First-principles data

1. ordered Hf0.5Zr0.5SiO4 (I-4m2, No. 119): DFT-r2SCAN C33 490.5 GPa, C44 113.0 GPa
2. magnesium bromide (MgBr2) (R-3m, No. 166), at the lattice parameters of MgCl2: PBE+D3(BJ) C33 86.95 GPa, C44 19.67 GPa, ν (Hill average) 0.302
3. wurtzite GaSb (P63mc, No. 186): DFT-r2SCAN C33 122.6 GPa, C44 27.47 GPa, ν (Hill average) 0.248, hardness (Vickers, empirical estimate) 4.906 GPa, speed of sound (longitudinal, polycrystalline) 4.194 km s⁻¹, transverse sound velocity vt of the polycrystalline aggregate 2.426 km s⁻¹; vs lab value: GaSb (F-43m): microindentation hardness 4.48 GPa, longitudinal speed of sound 4.26 km/s (298 K), transverse speed of sound 2.52 km/s; GaSb (zincblende, F-43m): Poisson's ratio 0.31
4. wurtzite InP (P63mc, No. 186): DFT-PBEsol C33 132.3 GPa, C44 26.67 GPa, ν (Hill average) 0.295, hardness (Vickers, empirical estimate) 4.862 GPa, speed of sound (longitudinal, polycrystalline) 4.808 km s⁻¹, transverse sound velocity vt of the polycrystalline aggregate 2.592 km s⁻¹; vs lab value: InP (F-43m): Poisson's ratio 0.36, microindentation hardness 4.1 GPa, longitudinal speed of sound 5.16 km/s; InP (zincblende, F-43m): transverse speed of sound 3.103 km/s (300 K, one of two shear modes)
5. In2AlSb3 (P-3m1): DFT-PBEsol C33 67.19 GPa, C44 33.03 GPa, ν (Hill average) 0.402, speed of sound (longitudinal, polycrystalline) 3.382 km s⁻¹, transverse sound velocity vt of the polycrystalline aggregate 1.367 km s⁻¹, Debye temperature from elastic constants 155.6 K
6. wurtzite AlN (P63mc, No. 186): PBE+D3(BJ) C33 360.4 GPa, C44 113.6 GPa, ν (Hill average) 0.248, hardness (Vickers, empirical estimate) 18.46 GPa, speed of sound (longitudinal, polycrystalline) 10.57 km s⁻¹, transverse sound velocity vt of the polycrystalline aggregate 6.119 km s⁻¹; vs lab value: C33 387.6 GPa (wurtzite), C44 120 GPa (wurtzite, 300 K), Poisson's ratio 0.25 (hexagonal, ceramic), Vickers hardness 12 GPa (ceramic, hot-pressed), longitudinal speed of sound 10.4 km/s, transverse speed of sound 6333 m/s, or 6.333 km/s (wurtzite)
7. lonsdaleite (C): AM05 C33 1335 GPa, C44 458.8 GPa
8. Ga2SeS (P3m1): PBE+D3(BJ) C33 35.90 GPa, C44 10.65 GPa
9. intermetallic Li4CaCdSn2 (R-3m, No. 166): DFT-PBEsol C33 75.62 GPa, C44 13.60 GPa, ν (Hill average) 0.265, speed of sound (longitudinal, polycrystalline) 3.819 km s⁻¹, transverse sound velocity vt of the polycrystalline aggregate 2.159 km s⁻¹, Debye temperature from elastic constants 265.2 K
10. yttrium scandium indium nitride (YScInN3) (P3m1, No. 156): DFT-PBEsol C33 343.7 GPa, C44 88.84 GPa, ν (Hill average) 0.260, speed of sound (longitudinal, polycrystalline) 7.153 km s⁻¹, transverse sound velocity vt of the polycrystalline aggregate 4.071 km s⁻¹, Debye temperature from elastic constants 578.3 K
11. HfWN2 (P-6m2): DFT-r2SCAN C33 634.7 GPa, C44 194.5 GPa, ν (Hill average) 0.228, speed of sound (longitudinal, polycrystalline) 6.333 km s⁻¹, transverse sound velocity vt of the polycrystalline aggregate 3.758 km s⁻¹, Debye temperature from elastic constants 557.9 K
12. Hf2P2S (P-3m1, No. 164): DFT-PBEsol C33 174.5 GPa, C44 49.82 GPa, ν (Hill average) 0.285, speed of sound (longitudinal, polycrystalline) 3.832 km s⁻¹, transverse sound velocity vt of the polycrystalline aggregate 2.099 km s⁻¹, Debye temperature from elastic constants 263.9 K
13. chalcopyrite CdSnP2 (I-42d): DFT-PBEsol C33 89.73 GPa, C44 41.05 GPa, ν (Hill average) 0.299, speed of sound (longitudinal, polycrystalline) 4.661 km s⁻¹, transverse sound velocity vt of the polycrystalline aggregate 2.495 km s⁻¹, Debye temperature from elastic constants 283.4 K; vs lab value: Debye temperature 264 K (chalcopyrite)
14. Na2Zn (I4/mcm): DFT-PBE C33 23.87 GPa, C44 8.74 GPa
15. MgGeN2 (P3m1): DFT-r2SCAN C33 291.3 GPa, C44 60.42 GPa
16. strontium lead chloride (SrPbCl4) (R-3m, No. 166): DFT-PBE C33 45.66 GPa, C44 18.03 GPa, ν (Hill average) 0.347, speed of sound (longitudinal, polycrystalline) 3.526 km s⁻¹, transverse sound velocity vt of the polycrystalline aggregate 1.708 km s⁻¹, Debye temperature from elastic constants 185.6 K